Computed values

## Ga3Al2InSb6 in Cm
DFT-r2SCAN results
density: 6.322 g/cc
nearest-neighbor distance averaged over all atoms: 2.804 Å
a: 6.296 Å
b lattice parameter: 16.75 Å
unit-cell parameter c: 6.230 Å
conventional unit cell angle β: 117.6 degrees

## VNbC2 in P-6
DFT-PBEsol results
density: 6.313 g/cc
nearest-neighbor distance averaged over all atoms: 2.037 Å
a: 5.141 Å
unit-cell parameter c: 5.787 Å
mean Nb–neighbor distance (6 nearest neighbors): 2.184 Å

## TiGaO3 in R3c
DFT-PBEsol results
density: 5.393 g/cc
nearest-neighbor distance averaged over all atoms: 1.944 Å
a: 5.094 Å
unit-cell parameter c: 13.61 Å
mean Ga–neighbor distance (6 nearest neighbors): 2.041 Å
mean Ti–neighbor distance (6 nearest neighbors): 2.033 Å

## Nb4TaC3N2 in Amm2
DFT-PBE results
density: 9.087 g/cc
nearest-neighbor distance averaged over all atoms: 2.243 Å
a: 2.865 Å
b lattice parameter: 15.07 Å
unit-cell parameter c: 5.220 Å
mean N–neighbor distance (6 nearest neighbors): 2.256 Å

## ZrTi2VC2N2 in P2/m
DFT-PBE results
density: 5.848 g/cc
nearest-neighbor distance averaged over all atoms: 2.135 Å
a: 5.329 Å
b lattice parameter: 3.080 Å
unit-cell parameter c: 10.19 Å
conventional unit cell angle β: 100.1 degrees

## Ta4Co8AlAg3 in I4/mmm
DFT-PBE results
density: 11.85 g/cc
nearest-neighbor distance averaged over all atoms: 2.540 Å
a: 8.163 Å
unit-cell parameter c: 6.500 Å
mean Ag–neighbor distance (12 nearest neighbors): 2.721 Å
mean Al–neighbor distance (12 nearest neighbors): 2.645 Å

## Ga3As2PO12 in C2
DFT-PBEsol results
density: 3.958 g/cc
nearest-neighbor distance averaged over all atoms: 1.681 Å
a: 8.554 Å
b lattice parameter: 5.024 Å
unit-cell parameter c: 11.36 Å
conventional unit cell angle β: 90.05 degrees

## CsKCl2 in P4/mmm
DFT (LDA) results
density: 3.571 g/cc
nearest-neighbor distance averaged over all atoms: 3.323 Å
mean Cs–neighbor distance (8 nearest neighbors): 3.323 Å
mean K–neighbor distance (8 nearest neighbors): 3.323 Å

## CdTl3InAs4Se in R3m
DFT-PBE results
density: 6.483 g/cc
nearest-neighbor distance averaged over all atoms: 2.707 Å
a: 4.456 Å
unit-cell parameter c: 54.48 Å
mean In–neighbor distance (4 nearest neighbors): 2.704 Å
mean Tl–neighbor distance (4 nearest neighbors): 2.739 Å

## diindium pentatelluride in I4/m
DFT-PBEsol results
density: 6.199 g/cc
nearest-neighbor distance averaged over all atoms: 2.854 Å
a: 7.985 Å
unit-cell parameter c: 7.291 Å
mean In–neighbor distance (4 nearest neighbors): 2.827 Å

## Bi4SeS3Cl4 in Pm
PBE+D3(BJ) results
density: 6.171 g/cc
nearest-neighbor distance averaged over all atoms: 2.752 Å
a: 7.725 Å
b lattice parameter: 3.999 Å
unit-cell parameter c: 10.04 Å
conventional unit cell angle β: 90.70 degrees

## Sr2MgN2 in I4/mmm
DFT-r2SCAN results
density: 3.742 g/cc
nearest-neighbor distance averaged over all atoms: 2.223 Å
mean Mg–neighbor distance (2 nearest neighbors): 1.960 Å

## LaRu3SiGe in P63/mmc
DFT-PBEsol results
density: 8.956 g/cc
nearest-neighbor distance averaged over all atoms: 2.587 Å
a: 5.606 Å
unit-cell parameter c: 7.396 Å
mean Ge–neighbor distance (6 nearest neighbors): 2.457 Å
mean Si–neighbor distance (6 nearest neighbors): 2.457 Å

## Ga2AsN in P-4m2
DFT-PBEsol results
density: 5.779 g/cc
nearest-neighbor distance averaged over all atoms: 2.133 Å
mean As–neighbor distance (4 nearest neighbors): 2.368 Å
mean N–neighbor distance (4 nearest neighbors): 2.055 Å

## Gd4O4SeS in P2/m
DFT-PBE results
density: 7.495 g/cc
nearest-neighbor distance averaged over all atoms: 2.439 Å
mean Se–neighbor distance (6 nearest neighbors): 2.982 Å
mean S–neighbor distance (6 nearest neighbors): 2.955 Å

## HfTi3O8 in C222
DFT-PBEsol results
density: 5.208 g/cc
nearest-neighbor distance averaged over all atoms: 1.937 Å
a: 5.398 Å
b lattice parameter: 9.841 Å
unit-cell parameter c: 5.403 Å
mean Ti–neighbor distance (6 nearest neighbors): 1.959 Å

## AlB3Sb3As in R3m
DFT-PBEsol results
density: 5.348 g/cc
nearest-neighbor distance averaged over all atoms: 2.249 Å
a: 7.569 Å
unit-cell parameter c: 9.379 Å
mean Sb–neighbor distance (4 nearest neighbors): 2.367 Å
mean As–neighbor distance (4 nearest neighbors): 2.228 Å

## Mo3IrO8 in P2/m
DFT-r2SCAN results
density: 7.484 g/cc
nearest-neighbor distance averaged over all atoms: 1.983 Å
a: 4.601 Å
b lattice parameter: 3.184 Å
unit-cell parameter c: 9.210 Å
conventional unit cell angle β: 90.34 degrees

## Al3GaO6 in R3
DFT-PBEsol results
density: 4.635 g/cc
nearest-neighbor distance averaged over all atoms: 1.873 Å
a: 4.831 Å
unit-cell parameter c: 13.12 Å
mean Al–neighbor distance (6 nearest neighbors): 1.921 Å
mean Ga–neighbor distance (6 nearest neighbors): 2.000 Å

## K3NaIn2Al2 in P-4m2
DFT-PBEsol results
density: 3.245 g/cc
nearest-neighbor distance averaged over all atoms: 3.246 Å
a: 5.341 Å
unit-cell parameter c: 7.602 Å
mean Na–neighbor distance (8 nearest neighbors): 3.243 Å
mean K–neighbor distance (8 nearest neighbors): 3.290 Å

## Ba4Zn2BiSb3 in Cm
DFT-PBE results
density: 5.587 g/cc
nearest-neighbor distance averaged over all atoms: 3.055 Å
a: 16.08 Å
b lattice parameter: 7.098 Å
unit-cell parameter c: 7.311 Å
conventional unit cell angle β: 116.7 degrees

## InGaO3 in R3c
DFT-PBEsol results
density: 7.002 g/cc
nearest-neighbor distance averaged over all atoms: 1.978 Å
a: 5.262 Å
unit-cell parameter c: 13.80 Å
mean Ga–neighbor distance (6 nearest neighbors): 2.023 Å

## Cr5Te3S5 in Cm
DFT-PBEsol results
density: 5.474 g/cc
nearest-neighbor distance averaged over all atoms: 2.448 Å
a: 11.38 Å
b lattice parameter: 6.942 Å
unit-cell parameter c: 8.341 Å
conventional unit cell angle β: 132.3 degrees

## CsAuI2Cl in I4/mmm
DFT-PBEsol results
density: 5.596 g/cc
nearest-neighbor distance averaged over all atoms: 2.842 Å
a: 8.112 Å
unit-cell parameter c: 11.17 Å
avg. NN distance (Cl): 2.328 Å
avg. NN distance (I): 2.684 Å
observed: a = 7.918, c = 11.164 Å (tetragonal distorted perovskite, powder X-ray diffraction)